First-principles data

Calculations on Al4C3 [Fd-3m] with r2SCAN yield a theoretical density of 3.06 g cm⁻³ and a cohesive energy (E_coh) of 5.52 eV per atom. Experiment gives Al4C3 (phase not stated) a density of 2.95 g/cm³ (298 K, hexagonal).

With PBE electron-phonon scattering with PBE bands corrected to HSE06, in an energy-diffusion equation, we obtain for a 20-µm-thick zinc-blende AlN drift layer with a doping concentration of 2×10¹⁵ cm⁻³ an electron drift velocity at breakdown of 0.921 10⁷ cm/s.

Calculations on the (21-31) facet of ThGe2 [P6/mmm, hexagonal] with r2SCAN+rVV10 (remark: perhaps lowered by a distortion) yield a surface energy of 0.87 J/m^2.

Calculations on Zn3(AsO4)2 [P2_1/c, monoclinic] with NEVPT2 yield a Ni(II) ³T2 crystal-field band energy of 0.88 eV, a Ni²⁺ ³A_2 → ³T_1(F) transition energy of 1.54 eV and an energy of the ³T_1(³P) absorption band of Ni²⁺ of 3.19 eV.

With PBE, we obtain for BaBe2Ge2 [I4/mmm, tetragonal] a total magnetic moment per atom of 0.00 μB/atom.

Calculations on ordered ScOI0.5Br0.5 [C2/m, monoclinic] with HSE06+D3 yield a calculated lowest direct bandgap of 4.10 eV, a theoretical density of 4.53 g cm⁻³ and a decomposition energy (negative if stable) of -3 meV/atom.

With DD-r2SCANH with spin-orbit coupling, we obtain for BaTiF6 [R-3m, rhombohedral] a DD-r2SCANH minimum direct gap minus fundamental gap of 0.13 eV.

With r2SCAN, we obtain for Pt2BiSb [P-6m2, hexagonal] a ΔE_f of -0.34 eV per atom.